Relaxed structures from a DFT study of a free-standing 1.14 nm diameter [110] nanowire of TiAl (P4/mmm); indices of the four-atom cell, 18 atoms per repeat

They can include metastable forms, forms that only their symmetry keeps from distorting, and reference structures, such as a clean host or a free molecule. Many lattices were held, and may come from another functional.

A wire (9 Al and 9 Ti atoms), relaxed in PBEsol:
18
Lattice="2.8119 0 0 0 22 0 0 -11 19.0526" pbc="T F F"
Al 0 4.783 4.598
Al 0 7.585 4.608
Ti 1.406 3.474 6.548
Ti 1.406 6.174 6.544
Ti 1.406 8.879 6.582
Al 0 2.006 8.46
Al 0 4.786 8.535
Al 0 10.282 8.535
Al 0 7.551 8.552
Ti 1.406 0.849 10.511
Ti 1.406 3.428 10.533
Ti 1.406 6.191 10.544
Ti 1.406 8.899 10.498
Al 0 4.825 12.491
Al 0 2.013 12.577
Al 0 7.637 12.592
Ti 1.406 3.515 14.374
Ti 1.406 6.123 14.391

A wire (9 Al and 9 Ti atoms), relaxed in r2SCAN:
18
Lattice="2.8119 0 0 0 22 0 0 -11 19.0526" pbc="T F F"
Al 0 4.776 4.58
Al 0 7.59 4.589
Ti 1.406 3.441 6.523
Ti 1.406 6.177 6.53
Ti 1.406 8.922 6.555
Al 0 1.986 8.468
Al 0 4.78 8.529
Al 0 7.575 8.542
Al 0 10.316 8.528
Ti 1.406 0.793 10.515
Ti 1.406 3.416 10.541
Ti 1.406 6.196 10.55
Ti 1.406 8.947 10.499
Al 0 4.819 12.506
Al 0 1.993 12.586
Al 0 7.655 12.614
Ti 1.406 3.486 14.401
Ti 1.406 6.131 14.419

A wire (9 Al and 9 Ti atoms, spin-polarized), relaxed in r2SCAN:
18
Lattice="2.8119 0 0 0 22 0 0 -11 19.0526" pbc="T F F"
Al 0 4.808 4.51
Al 0 7.578 4.53
Ti 1.406 3.456 6.477
Ti 1.406 6.185 6.542
Ti 1.406 8.922 6.516
Al 0 1.967 8.4
Al 0 4.776 8.509
Al 0 7.567 8.507
Al 0 10.316 8.499
Ti 1.406 0.821 10.531
Ti 1.406 3.403 10.545
Ti 1.406 6.208 10.544
Ti 1.406 8.916 10.499
Al 0 4.814 12.543
Al 0 1.991 12.641
Al 0 7.655 12.644
Ti 1.406 3.487 14.521
Ti 1.406 6.131 14.517
